Simulation summary

[PBEsol] RhB (P63/mmc): atomic volume = 10 Å^3/atom